First-principles data

According to r2SCAN ΔSCF, an O atom (bonded to 4 Zr at 2.06 to 2.53 Å; 4.1 Å into the amorphous ZrO2 from the electrode's outer plane) in a stack of amorphous ZrO2 between TiN(001) electrodes with 5.2 more O per nm² (remark: atoms' shifts narrowly missed their lab check; one small model of the interface; the shift's zero is unsure by a few tenths of an eV) has an O 1s core-level shift with respect to the mean binding energy in a-ZrO2 3–5.5 Å from the metal of 0.21 eV.
According to LAK ΔSCF on r2SCAN geometries, an O atom (neighbours In at 2.12 Å (which has 5 O), In at 2.14 Å (5 O), In at 2.16 Å (6 O), In at 2.34 Å (7 O)) in amorphous In-Ga-O with In:Ga = 3:1 (defect-free, quenched sample 1) (remark: not checked against measurements; a learned potential made the glass) has an O 1s BE shift vs. mean O BE of the defect-free film of -0.20 eV.
At the LAK ΔSCF on r2SCAN geometries level, the O atom (of those within 4 Å) whose 1s level changes most at interstitial H (charge -1) in InGaZnO4 quenched into the amorphous state at 3 K ps⁻¹ (remark: not checked against measurements; a learned potential made the glass; without the cell's charged background, about 0.2 eV higher per unit of positive charge; most sites include a lasting rearrangement of the glass; most sites probably have a lower form) shows a mean O 1s core-level binding-energy shift over the 3 sites bonded to 1 In, 1 Ga and 1 Zn (relative to the O mean in the defect-free film) of -0.42 eV and a mean O 1s core-level binding-energy shift over the 3 sites bonded to 1 In, 1 Ga and 2 Zn (relative to the O mean in the defect-free film) of -0.05 eV.
At the r2SCAN ΔSCF level, an O atom (of a hydroxyl; neighbours In at 2.21 Å (which has 6 O), In at 2.33 Å (6 O), In at 2.44 Å (5 O); H at 1.005 Å; 1.01 Å from the defect) at interstitial H (charge +1; as a hydroxyl; nearest metals In at 2.5 Å, In at 2.6 Å, In at 2.7 Å, In at 2.7 Å and In at 3.0 Å) in a-InGaZnO (In:Ga:Zn = 5:1:3) (remark: a learned potential made the glass; without the cell's charged background, about 0.2 eV higher per unit of positive charge) shows an O 1s BE shift vs. mean O BE of the defect-free film of 1.55 eV.
At the PBEsol ΔSCF on HSE06 geometries level, an O atom (bonded to 1 Sn at 1.92 Å and 2 In at 2.15 to 2.18 Å; bonded to the added Sn; 1.1 Å into the amorphous InGaZnO4 from the interface) at Sn on Ga's site with added H (charge +2; 3.1 Å into the amorphous InGaZnO4 from the interface) in a stack of amorphous InGaZnO4 capped with amorphous SiO2 (remark: atoms' shifts narrowly missed their lab check; one small model of the interface) shows an O 1s chemical shift from the average binding energy in the bulk-like region of the amorphous InGaZnO4 in the absence of the defect of 0.61 eV, an initial-state part of ΔEB(O 1s) w.r.t. the mean EB of interior sites in amorphous InGaZnO4 with the defect absent of 0.53 eV and an O 1s CLS, screening part (ref. mean line inside defect-free a-InGaZnO4) of 0.08 eV.
At the PBEsol ΔSCF on r2SCAN+rVV10 geometries level, an O atom (bonded to H and C; donating an H bond to F) of intact adsorbed acetylacetone (enol) on surface-fluorinated (-111)-oriented monoclinic HfO2 (fluorine areal density 18.3 nm⁻²) (coverage 0.76 per nm²) (remark: not checked against measurements; the surface is metastable, as it has a lower form; a bond of the surface opens) shows a core-level O 1s binding-energy shift (relative to O bonded to H and C in gaseous Hacac) of 2.08 eV.
According to r2SCAN ΔSCF, the F_O–F_O center in rutile TiO2 (charge +2, atom: O with 3 Ti at 1.82 to 2.02 Å, 3.9 Å from the defect) (remark: such values missed their lab check) has a ΔEB(O 1s) relative to the perfect crystal of 0.28 eV, an initial-state term of ΔEB(O 1s) (defective minus perfect crystal) of 0.20 eV and a final-state relaxation contribution to the O 1s BE shift from the perfect-lattice value of 0.08 eV.
According to HSE06 ΔSCF on r2SCAN geometries, a random atom in a-InGaZnO (In:Ga:Zn = 1:3:6) (defect-free) (remark: not checked against measurements; a learned potential made the glass) has an O 1s core-level shift (CLS) from the mean O 1s BE of the defect-free film, maximum across 32 sites of 0.82 eV, a site-to-site variation (1σ) in the O 1s core-level shift across 32 sites of 0.44 eV, an average O 1s binding energy of the 4 sites bonded to 2 Ga and 1 Zn minus the average for O in the defect-free film of 0.39 eV, an average O 1s binding energy of the 3 sites bonded to 1 Ga and 2 Zn minus the average for O in the defect-free film of -0.18 eV, an average O 1s binding energy of the 5 sites bonded to 1 Ga and 3 Zn minus the average for O in the defect-free film of 0.06 eV and a mean O 1s core-level binding-energy shift over the 6 sites bonded to 1 In, 1 Ga and 2 Zn (relative to the O mean in the defect-free film) of 0.05 eV.
At the r2SCAN ΔSCF level, Bi_Zr in monoclinic ZrO2 (P2_1/c) (charge +1, atom: O with 1 Bi at 2.14 Å and 3 Zr at 2.21 to 2.31 Å, 2.1 Å from the defect) (remark: such values missed their lab check) shows an O 1s core-level shift relative to the same site in the perfect crystal of 0.41 eV, an O 1s core-level binding energy shift relative to the average over O sites in the perfect crystal of 0.63 eV, an initial-state contribution to the O 1s core-level shift relative to the same site in the perfect crystal of 0.79 eV and a final-state term of the O 1s CLS (referenced to the equivalent site in the defect-free bulk) of -0.38 eV.
At the HSE06 ΔSCF on r2SCAN+rVV10 geometries level, an O atom (bonded to C and Ta; one of 5 alike) of intact adsorbed Ta(OEt)5 on α-cristobalite SiO2(101) with 4.9 Q³ silanols/nm² (coverage 0.61 per nm²) (remark: not checked against measurements) shows a core-level O 1s binding-energy shift (relative to O bonded to C and Ta in gaseous Ta(OEt)5) of -0.33 eV.
At the LAK ΔSCF on r2SCAN geometries level, an O atom (neighbours Ga at 1.90 Å (which has 5 O), In at 2.04 Å (6 O), In at 2.07 Å (5 O); 3.62 Å from the defect) at an O vacancy (charge 0; the missing O was bonded to 1 In and 2 Ga; nearest metals Ga at 1.4 Å, Ga at 2.0 Å, In at 2.1 Å, Ga at 3.4 Å and Ga at 3.4 Å) in amorphous In-Ga oxide (In:Ga = 1:2) (remark: not checked against measurements; a learned potential made the glass) shows an O 1s BE shift vs. mean O BE of the defect-free film of -0.51 eV.
According to LAK ΔSCF on r2SCAN geometries, an O atom (neighbours Zn at 1.93 Å (which has 4 O), Zn at 2.01 Å (4 O), Zn at 2.03 Å (4 O), In at 2.11 Å (5 O)) in a-InGaZnO (In:Ga:Zn = 1:1:2) (defect-free, quenched sample 2) (remark: not checked against measurements; a learned potential made the glass) has an O 1s BE shift vs. mean O BE of the defect-free film of 0.24 eV.
According to HSE06 ΔSCF on r2SCAN geometries, an O atom (neighbours Zn at 1.94 Å (which has 4 O), In at 2.10 Å (5 O), In at 2.16 Å (5 O), Zn at 2.21 Å (4 O); 2.56 Å from the defect) at interstitial H (charge -1; as H on metal; nearest metals Zn at 1.6 Å, In at 2.1 Å, Zn at 2.6 Å, Zn at 3.2 Å and Zn at 3.2 Å) in amorphous In-Zn-O with In:Zn = 1:5 (remark: not checked against measurements; a learned potential made the glass; usually not the lowest form at this charge; without the cell's charged background, about 0.2 eV higher per unit of positive charge) has an O 1s BE shift vs. mean O BE of the defect-free film of 0.13 eV.
At the HSE06 ΔSCF level, an O atom (bonded to 1 Si at 1.59 Å and 1 Al at 1.71 Å with an angle of 119°; 2.7 Å from the defect's centre; 0.4 Å into the amorphous SiO2 from the interface) at an O vacancy (charge +2; 1.2 Å into the amorphous Al2O3 from the interface) in a stack of amorphous Al2O3 on amorphous SiO2 (remark: atoms' shifts narrowly missed their lab check; one small model of the interface; includes a wider rearrangement of the stack; includes this model's interface dipole) shows an O 1s chemical shift from the average binding energy in the bulk-like region of the amorphous Al2O3 in the absence of the defect of 0.74 eV.
According to r2SCAN ΔSCF on HSE06 geometries, an O atom (bonded to 2 Si at 1.62 to 1.65 Å with an angle of 131°; 3.1 Å from the defect's centre; 1.5 Å into the amorphous SiO2 from the interface) at a Si dangling bond (backed by three Si, a centre of the Pb family) (charge 0; spin moment 1 μB; 0.9 Å into the Si from the interface) in a stack of SiO2-covered Si(001) strained by 1.5% in biaxial compression (remark: atoms' shifts narrowly missed their lab check; one small model of the interface; the mean of any spin-split line) has an O 1s chemical shift from the average binding energy in the bulk-like region of the amorphous SiO2 in the absence of the defect of -0.88 eV.
According to r2SCAN ΔSCF on HSE06 geometries, an O atom (bonded to 1 H at 1.03 Å and 2 Si at 1.74 to 1.82 Å; 2.8 Å from the defect's centre; 1.0 Å into the amorphous SiO2 from the interface at the Si face (0001) of 4H-SiC) at interstitial H (charge +1; 3.8 Å into the amorphous SiO2 from the interface at the Si face (0001) of 4H-SiC) in a stack of SiO2 on the polar faces of 4H-SiC (remark: atoms' shifts narrowly missed their lab check; one small model of the interface; a bond of the stack has broken) has an EB(O 1s, with defect) − EB(O 1s, same atom without defect) of 2.55 eV.
According to RPBE ΔSCF on r2SCAN+rVV10 geometries, an O atom (bonded to C, and to Ru of the surface; one of 3 alike) of intact adsorbed tricarbonyl(2,3-dimethylbutadiene)ruthenium on bare Ru(0001) (coverage 0.99 per nm²) (remark: not checked against measurements; at best metastable, as a reacted form is lower) has an EB(O 1s) + φ(adsorbate-free surface) − EB(O 1s of gaseous Ru(dmbd)(CO)3, site bonded to C) of -3.22 eV.
At the RPBE ΔSCF on r2SCAN+rVV10 geometries level, an O atom (bonded to H and C, and to Si of the surface; donating an H bond to O) of intact adsorbed hexafluoroacetylacetone (enol) on pristine NiSi(010) in the Pnma setting with b as the smallest lattice parameter (coverage 0.89 per nm²) (remark: not checked against measurements; the thin slab distorts; the surface is metastable, as it has a lower form) shows a core-level O 1s binding-energy shift (relative to O bonded to H and C in gaseous Hhfac, after adding the adsorbate-free surface's work function) of -2.06 eV.
According to r2SCAN ΔSCF on r2SCAN+rVV10 geometries, an O atom (in CO; bonded to C, and to 2 W of the surface) of the adsorbed product of the step Mo(CO)6 → Mo(CO)5* + CO* on clean W(110) (coverage 0.88 per nm²) (remark: not checked against measurements; the product may have lower forms) has an O 1s XPS chemical shift (work function of the adsorbate-free surface added) from O bound to C in gas-phase molybdenum hexacarbonyl of -3.03 eV, an initial-state part of the O 1s shift (relative to O bonded to C in gaseous hexacarbonylmolybdenum, after adding the adsorbate-free surface's work function) of 0.00 eV and a final-state (screening) part of the O 1s shift (relative to O bonded to C in gaseous hexacarbonylmolybdenum, after adding the adsorbate-free surface's work function) of -3.03 eV.
At the PBEsol ΔSCF on r2SCAN geometries level, B on Mg's site in MgO (Fm-3m) (charge +1, atom: O with 1 B at 1.41 Å and 4 Mg at 2.17 to 2.25 Å, 1.4 Å from the defect) (remark: such values missed their lab check) shows a ΔEB(O 1s) relative to the perfect crystal of 2.23 eV.
At the r2SCAN ΔSCF level, an O atom (neighbours In at 2.11 Å (which has 5 O), In at 2.24 Å (6 O), In at 2.25 Å (5 O), In at 2.26 Å (5 O); 3.46 Å from the defect) at interstitial H (charge -1; as H on metal; nearest metals In at 1.9 Å, In at 2.0 Å, In at 2.2 Å, Zn at 2.9 Å and In at 3.5 Å) in a-InGaZnO (In:Ga:Zn = 5:1:6) (remark: not checked against measurements; a learned potential made the glass; usually not the lowest form at this charge; includes a lasting rearrangement of the glass; without the cell's charged background, about 0.2 eV higher per unit of positive charge) shows an O 1s BE shift vs. mean O BE of the defect-free film of 0.12 eV.
At the PBEsol ΔSCF on r2SCAN+rVV10 geometries level, an O atom (bonded to H and C) of intact adsorbed CF3COOH on hydroxyl-covered (0001) face of alpha-Al2O3 bearing 15.3 bridged OH groups per square nanometre (coverage 0.73 per nm²) (remark: not checked against measurements; partly dissociated, with a bond stretched by over 18%) shows a ΔEB(O 1s) referenced to gas-phase CF3COOH (O bonded to H and C) of -4.17 eV.
At the PBEsol ΔSCF on HSE06 geometries level, an O atom (bonded to 1 Si at 1.63 Å and 1 Hf at 1.99 Å with an angle of 103°; 2.2 Å from the defect's centre; 0.5 Å into the amorphous SiO2 from the interface) at interstitial H (charge -1; 1.3 Å into the amorphous SiO2 from the interface) in a stack of (001)-oriented monoclinic HfO2 on amorphous SiO2 (remark: atoms' shifts narrowly missed their lab check; one small model of the interface; includes this model's interface dipole; not converged with the cell's size) shows an O 1s core-level shift relative to the mean binding energy inside the defect-free monoclinic HfO2 of -0.97 eV and an initial-state term of ΔEB(O 1s) relative to the mean EB inside defect-free monoclinic HfO2 of -1.61 eV.
At the PBEsol ΔSCF on r2SCAN geometries level, an O atom (bonded to 1 Nb at 1.80 Å and 1 Ti at 1.97 Å with an angle of 122°; bonded to the added Nb; 1.9 Å into the monoclinic HfO2(010) from the electrode's outer plane) at Nb on Hf's site (2.9 Å into the monoclinic HfO2(010) from the electrode's outer plane) in a stack of TiN(001)/monoclinic HfO2(010)/TiN(001) capacitor with excess oxygen (3.7 atoms/nm²) (remark: atoms' shifts narrowly missed their lab check; one small model of the interface) shows an EB(O 1s, with defect) − EB(O 1s, same atom without defect) of 0.45 eV, an O 1s initial-state shift referenced to the same atom without the defect of 0.56 eV and a contribution of final-state screening to the oxygen 1s XPS shift compared with the same atom without the defect of -0.11 eV.
According to HSE06 ΔSCF on r2SCAN geometries, As on Ga's site in β-Ga2O3 (C2/m) (charge +2, on the Ga site with 4 O at 1.84 to 1.87 Å, atom: O with 1 As at 1.71 Å and 1 Ga at 2.12 Å, 1.7 Å from the defect) (remark: such values missed their lab check) has an O 1s core-level shift relative to the same site in the perfect crystal of 1.88 eV and an O 1s core-level binding energy shift relative to the average over O sites in the perfect crystal of 1.98 eV.
According to r2SCAN ΔSCF on HSE06 geometries, an O atom (bonded to 3 Ga at 1.83 to 1.93 Å; 5.3 Å into the β-Ga2O3 from the interface) in a stack of β-Ga2O3(010) capped with amorphous SiO2 (remark: atoms' shifts narrowly missed their lab check; one small model of the interface) has an O 1s core-level shift relative to the mean binding energy inside the β-Ga2O3 of 0.10 eV.
At the HSE06 ΔSCF on r2SCAN geometries level, an O atom (of a hydroxyl; neighbours Ga at 1.87 Å (which has 4 O), Zn at 1.98 Å (4 O); H at 0.987 Å; 0.99 Å from the defect) at interstitial H (charge +1; as a hydroxyl; nearest metals Zn at 2.4 Å, Ga at 2.4 Å, In at 2.4 Å, Ga at 2.8 Å and In at 2.8 Å) in a-InGaZnO (In:Ga:Zn = 1:2:1) (remark: a learned potential made the glass; without the cell's charged background, about 0.2 eV higher per unit of positive charge) shows an O 1s BE shift vs. mean O BE of the defect-free film of 1.43 eV.
At the LAK ΔSCF on r2SCAN geometries level, an O atom (neighbours In at 2.05 Å (which has 4 O), In at 2.16 Å (6 O), In at 2.38 Å (6 O), In at 2.41 Å (6 O); 1.82 Å from the defect) at an O vacancy (charge +2; the missing O was bonded to 3 In; nearest metals In at 2.2 Å, In at 2.4 Å, In at 2.6 Å, In at 3.2 Å and Zn at 3.3 Å) in amorphous In-Zn-O with In:Zn = 2:1 (remark: not checked against measurements; a learned potential made the glass; without the cell's charged background, about 0.2 eV higher per unit of positive charge) shows an O 1s BE shift vs. mean O BE of the defect-free film of 0.51 eV.
According to HSE06 ΔSCF on r2SCAN geometries, the F_O–v_Hf center in ordered Hf0.5Zr0.5O2 (Pc) (polar orthorhombic phase, Hf and Zr in alternate (001) planes, charge -3, on the O site with 2 Hf at 2.04 to 2.13 Å and 1 Zr at 2.17 Å, atom: O with 2 Zr at 2.04 to 2.16 Å and 1 Hf at 2.06 Å, 2.4 Å from the defect) (remark: such values missed their lab check) has an O 1s core-level shift relative to the same site in the perfect crystal of -1.23 eV and an O 1s core-level binding energy shift relative to the average over O sites in the perfect crystal of -0.98 eV.
According to HSE06 ΔSCF, an O atom (bonded to 2 Si at 1.60 to 1.67 Å with an angle of 137°; 3.2 Å from the defect's centre; 1.0 Å into the amorphous SiO2 from the Si/SiO2 interface at the channel's lower face) at a Si dangling bond (backed by three Si) (charge -1; 0.4 Å into the Si from the Si/SiO2 interface at the channel's lower face) in a stack of Al-incorporated HfO2/SiO2 on Si(001) (remark: atoms' shifts narrowly missed their lab check; one small model of the interface) has an EB(O 1s) − mean EB(O 1s, interior of defect-free a-SiO2 on the upper channel face) of -1.15 eV.
At the r2SCAN ΔSCF on HSE06 geometries level, an O atom (bonded to 2 Si at 1.61 Å with an angle of 143°; 5.2 Å into the amorphous SiO2 from the interface) in a stack of SiO2-on-Si3N4 structure (remark: atoms' shifts narrowly missed their lab check; one small model of the interface) shows a ΔBE(O 1s) vs. the amorphous SiO2 interior mean of -0.10 eV.
At the r2SCAN ΔSCF on r2SCAN+rVV10 geometries level, an O atom (in C2H5O; bonded to C, and to Ga of the surface) of reacted EtOH (split into C2H5O (on Ga) and H (on N)) on bare GaN(10-10) (coverage 1.01 per nm²) (remark: not checked against measurements; other products may be lower) shows a core-level O 1s binding-energy shift (relative to O bonded to H and C in gaseous EtOH) of -3.39 eV, an initial-state part of the O 1s shift (relative to O bonded to H and C in gaseous EtOH) of -0.74 eV and a final-state (screening) part of the O 1s shift (relative to O bonded to H and C in gaseous EtOH) of -2.65 eV.